PET-OMAD-S (machine-learned potential) gives Ca3CdO4 (Cmmm) (-1% axial strain in the [100] direction) a min. optical phonon freq. at Γ (imag. as negative) of 108.8 cm-1.

DFT-LDA predicts that tetragonal silicon disulfide (fixed GeS2 cell) has a min. optical phonon freq. at Γ (imag. as negative) of 109.3 cm-1, a ⟨ε∞⟩ of 5.503, a n∞ (orientational average) of 2.346 and a double refraction (ne − no) of 0.103.

rVV10 predicts that TiInP2 (P4/mmm) has a min. optical phonon freq. at Γ (imag. as negative) of -91.77 cm-1.

PET-OMat-S (machine-learned potential) predicts that Pd3Pt5 (I4/mmm) has a min. optical phonon freq. at Γ (imag. as negative) of 85.66 cm-1.

MACE-MPA-0 (machine-learned potential) gives platinum ditelluride (P-3m1) (-1% isotropic strain within the (10-10) plane) a min. optical phonon freq. at Γ (imag. as negative) of 98.38 cm-1.

MACE-MPA-0 (machine-learned potential) predicts that PbSi6C4Ge3 (R3m) (remark: doubtful: it relaxed to a cell whose proportions differ from the given one's by over 8%) has a min. optical phonon freq. at Γ (imag. as negative) of 15.61 cm-1.

DFT (PBEsol) gives barium titanate (Amm2) (-1.2% isotropic strain within the (001) plane) a min. optical phonon freq. at Γ (imag. as negative) of 131.6 cm-1, a ⟨ε∞⟩ of 6.053 and a n∞ (orientational average) of 2.460. In the lab, unstrained BaTiO3 (P4mm) shows an electronic permittivity of 5.4. In the lab, unstrained BaTiO3 (orthorhombic, Amm2) shows a refractive index of 2.395 (at 589 nm, least principal value).

RPBE predicts that Ca3CTe (Pm-3m) (-2.25% uniaxial strain along [001], other dimensions held) has a min. optical phonon freq. at Γ (imag. as negative) of 66.74 cm-1.

PET-OMAD-S (machine-learned potential) gives MgAg3 (Cmmm) a min. optical phonon freq. at Γ (imag. as negative) of 58.41 cm-1.

DFT (PBE) predicts that hcp Mg (P63/mmc) (+2% biaxial strain in the (0001) plane, other dimensions held) has a min. optical phonon freq. at Γ (imag. as negative) of 122.0 cm-1.

PET-OMAD-S+D3(BJ) (machine-learned potential) predicts that InBNP (P-6m2) (remark: doubtful: it relaxed to a cell whose proportions differ from the given one's by over 8%) has a min. optical phonon freq. at Γ (imag. as negative) of -191.8 cm-1.

r2SCAN meta-GGA predicts that rubidium hydroxide (Cmcm) has a min. optical phonon freq. at Γ (imag. as negative) of -333.8 cm-1.

optB88-vdW gives NbMoSe2Te2 (P-6m2) a min. optical phonon freq. at Γ (imag. as negative) of 17.52 cm-1.

DFT (PBEsol) gives IrCuAl (F-43m) a min. optical phonon freq. at Γ (imag. as negative) of 179.6 cm-1.

DFT (PBE) predicts that beta-cristobalite SiO2 (I-42d) (at 5 GPa) has a min. optical phonon freq. at Γ (imag. as negative) of 189.3 cm-1 and a ⟨ε∞⟩ of 2.407. Experiment gives SiO2 (amorphous) at ambient pressure an electronic permittivity of 2.13.

GFN1-xTB (tight binding) predicts that SnSi3CGe3 (Pmm2) has a min. optical phonon freq. at Γ (imag. as negative) of 47.45 cm-1.